DFT results

formula & symmetry & case & functional & remark & result & experiment \\
\hline
cubic LaMn$_3$Ga$_4$O$_{12}$ & No. 204 & - & r2SCAN+U (on a learned potential's structures, which DFT didn't relax again where its forces were small, with any size correction from that potential's own relaxations) & here with no correction for the supercell's size & migration barrier for O by vacancies along the easiest path 0.72 eV & - \\
tetragonal GdTl(111) & No. 123 & - & r²SCAN & - & surface energy 1.00 J/m² & - \\
Hg3SeS2 & Cc & interstitial Zn & the study of a defect (r2SCAN+rVV10, against HSE06's band edges) & - & defect's formation energy in mid-gap, under the growth that favours it 0.23 eV; interstitial's formation energy in mid-gap, from its element -1.23 eV & - \\
rhombohedral Ag$_8$InGa$_7$O$_{16}$ & No. 166 & - & HSE & - & formation energy -1.24 eV per atom & - \\
μ-Ta$_6$Fe$_7$(11$\bar{2}$0) & - & slab: large & r²SCAN & - & adsorption energy of COOH by r2SCAN -2.80 eV; adsorption energy of HCOO by r2SCAN -3.84 eV; adsorption energy of COOH less that of HCOO by r2SCAN 1.037 eV & - \\
Ta5GaSn2 & I4/mcm & (101) surface & r²SCAN & - & work function 4.37 eV & - \\
orthorhombic Ba$_2$Fe$_6$O$_{11}$ & No. 58 & magnesium at an interstitial site & r2SCAN+U & with one Fe atom pushed out of its site & voltage for one added Mg atom 0.82 V; volume that one added Mg atom takes up 12.9 Å³ & - \\
monoclinic RbMn$_4$O$_8$(10$\bar{1}$) & No. 12 & - & BEEF-vdW, on RPBE's structures & - & adsorption energy of H by BEEF-vdW -0.71 eV; adsorption energy of O by BEEF-vdW 1.89 eV; adsorption energy of H less that of O by BEEF-vdW -2.60 eV & - \\
BaCoO2 & P3121 & - & HSE & - & calculated least direct gap 2.61 eV; calculated band gap with spin-orbit coupling 2.61 eV & - \\
rhombohedral TaBe$_3$ & No. 166 & - & DFT-LDA & - & calculated band gap 0.00 eV & - \\
BiScTe3 & P21/m & - & HSE & - & calculated band gap 1.30 eV & - \\
triclinic Y$_8$Al$_7$VO$_{24}$ & No. 2 & - & r²SCAN & the magnetic order is undecided & net magnetic moment 0.05 μB per atom & - \\
hexagonal Ti$_6$GaGe & No. 187 & - & r²SCAN & - & density 5.56 g/cm³; energy above competing phases 28 meV/atom; cohesive energy 4.75 eV/atom; states at Fermi level 0.56 per eV per atom & - \\
monoclinic Mg$_4$Zn$_{12}$Te$_{15}$Se & No. 8 & - & HSEsol & - & net magnetic moment 0.00 μB per atom & - \\
rhombohedral Zr$_4$CN$_3$ & No. 166 & - & GGA-PBEsol & - & formation energy -1.70 eV per atom & - \\
monoclinic Nb$_{15}$SnC$_8$ & No. 8 & - & r²SCAN & - & net magnetic moment 0.00 μB per atom & - \\
rhombohedral Y$_6$WO$_{12}$ & No. 148 & - & r²SCAN & - & calculated band gap 3.50 eV & - \\
tetragonal OsPdAl$_2$ & No. 123 & - & r²SCAN & - & formation energy -0.74 eV per atom & - \\
Ba8Cr7SbF40 & P1 & gap: own, wavelength: 589, thickness: 500 & r2SCAN+U & - & calculated height of the onset of absorption above the band gap 0.18 eV; calculated Kane energy of the transition across the least direct gap 0.00 eV; refractive index at 589 nm 1.66; birefringence at 589 nm 0.025 & - \\
tetragonal HfCuGe & No. 139 & - & r²SCAN & - & volume 15.8 Å³ per atom & - \\
epsilon1-Cu$_3$Ge(001) & - & - & r²SCAN & - & adsorption energy of H2O by r2SCAN -0.38 eV; adsorption energy of NH3 by r2SCAN -0.65 eV; adsorption energy of H2O less that of NH3 by r2SCAN 0.269 eV & - \\
triclinic Zr$_7$SiO$_{16}$(01$\bar{1}$) & No. 1 & - & r²SCAN & - & surface energy 1.15 J/m² & - \\
tetragonal SrAu$_2$F$_8$ & No. 97 & - & r²SCAN & - & net magnetic moment 0.00 μB per atom & - \\
c-Zr3N4 & I-43d & (310) surface & r²SCAN & may be polar & surface energy 2.29 J/m² & - \\
hexagonal Al$_7$C$_3$N$_3$ & No. 186 & neutral vacancy on the aluminum sublattice & r²SCAN & - & change of the net moment by a vacancy 0.00 μB & - \\
powellite (CaMoO$_4$) & - & - & r2SCAN+rVV10 & - & density 4.35 g/cm³; energy above competing phases -204 meV/atom; cohesive energy 6.05 eV/atom & density 4.35 g/cm³ \\
monoclinic Cs$_{16}$KCu$_{15}$Se$_{16}$ & No. 12 & - & HSEsol & - & formation energy -0.82 eV per atom & - \\
tetragonal AgHg$_8$Cd$_{23}$Te$_{32}$ & No. 111 & - & r2SCAN+rVV10 & - & net magnetic moment 0.00 μB per atom & - \\
α-Fe$_2$O$_3$ & - & start: r²SCAN & spin-polarised G0W0 from r2SCAN (with PBEsol+U's spin-orbit coupling added) & - & band gap by G0W0 from r2SCAN with spin-orbit coupling 2.29 eV; splitting of the conduction edge between the spins by G0W0 from r2SCAN with spin-orbit coupling 0.00 eV; margin from the conduction edge up to the lowest empty d level by G0W0 from r2SCAN with spin-orbit coupling 0.00 eV & - \\
CeNi(BO3)2 & R-3 & - & r2SCAN+U & - & elongation of the equilibrium shape 1; flatness of the equilibrium shape 1.358; share of the equilibrium shape on its main form of face 75 %; mean surface energy of the equilibrium shape 0.86 J/m²; formation energy of a 5 nm particle -2.617 eV per atom & - \\
Zn3N2 & Ia-3 & interstitial Fe & r²SCAN & may include the filling of a band, with the framework broken & binding energy of one added Fe atom -2.87 eV & - \\
tetragonal Lu$_2$Au$_2$Sn(310) & No. 127 & - & r²SCAN & - & work function 4.04 eV & - \\